Calculated properties

Formula; Symmetry; System; Method; Remark; Result
orthorhombic Ru2Sn3Pb; Fmm2, No. 42; -; HSE12; -; density of states N(E) averaged over approximately EF ± 0.2 eV 0.434 states/eV per atom
tetragonal BaScGeF; P4/nmm, No. 129; cell parameters taken from BaAlGeF; SCAN; -; density of states N(E) averaged over approximately EF ± 0.2 eV 0.367 states/eV per atom
PdIn2SnO6; R3; -; DFT-HSE06; -; density of states N(E) averaged over approximately EF ± 0.2 eV 0.532 states/eV per atom
rhombohedral Sc3VRu4; R-3m, No. 166; (0001) in-plane biaxial strain of +0.75%; DFT-PBEsol; -; "density of states N(E) averaged over approximately EF ± 0.2 eV 0.577 states/eV per atom; E_strained − E_unstrained 1.282 meV/atom; mean in-plane stress (negative in compression) 2.017 GPa"
orthorhombic CaIrPb2; Cmcm, No. 63; (001) in-plane biaxial strain of +2%; DFT-HSE06; -; "density of states N(E) averaged over approximately EF ± 0.2 eV 0.410 states/eV per atom; E_strained − E_unstrained 4.586 meV/atom; mean in-plane stress (negative in compression) 1.612 GPa"
tetragonal UCoP2; P4/nmm, No. 129; under uniaxial strain of +3% in the [001] direction; DFT (LDA); -; "density of states N(E) averaged over approximately EF ± 0.2 eV 1.734 states/eV per atom; spin polarisation near the Fermi level 44.44 %; largest on-site spin moment 0.962 μB"
hexagonal ZrNi2Ge; P63/mmc, No. 194; -; r2SCAN+rVV10; -; density of states N(E) averaged over approximately EF ± 0.2 eV 0.704 states/eV per atom
Pb2Sn2AsSb3; C2; on the lattice of Cd2Sn2AsSb3; DFT (LDA); -; density of states N(E) averaged over approximately EF ± 0.2 eV 0.338 states/eV per atom
monoclinic CoPd5C2; C2, No. 5; -; r2SCAN+rVV10; -; density of states N(E) averaged over approximately EF ± 0.2 eV 0.490 states/eV per atom
trigonal ZrCo2P2; P-3m1, No. 164; -; HSEsol; -; density of states N(E) averaged over approximately EF ± 0.2 eV 0.513 states/eV per atom
rhombohedral V5C4N; R-3m, No. 166; cell parameters taken from Nb5C4N; DFT-r2SCAN; doubtful; "density of states N(E) averaged over approximately EF ± 0.2 eV 0.582 states/eV per atom; spin polarisation near the Fermi level 38.07 %; largest on-site spin moment 1.308 μB"
tetragonal FePd6Ir; P4/mmm, No. 123; -; TM; doubtful; "density of states N(E) averaged over approximately EF ± 0.2 eV 1.206 states/eV per atom; spin polarisation near the Fermi level -7.18 %; largest on-site spin moment 3.287 μB"
ZrTi2N3; I4/mmm; -2.25% uniaxial strain along [110], other dimensions held; DFT-PBEsol; -; "density of states N(E) averaged over approximately EF ± 0.2 eV 0.376 states/eV per atom; E_strained − E_unstrained 10.34 meV/atom; axial stress under uniaxial loading (tensile positive) -14.99 GPa"
rhombohedral Nb2PtAl3; R-3m, No. 166; -; DFT-r2SCAN; -; density of states N(E) averaged over approximately EF ± 0.2 eV 0.436 states/eV per atom
tetragonal NbPt2Al3; P4/mmm, No. 123; -; rMS-RPBEl; -; density of states N(E) averaged over approximately EF ± 0.2 eV 0.420 states/eV per atom
tetragonal TiFeBC; P4/nmm, No. 129; -; MS2; not the ground state; "density of states N(E) averaged over approximately EF ± 0.2 eV 0.317 states/eV per atom; spin polarisation near the Fermi level -17.41 %; largest on-site spin moment 1.541 μB"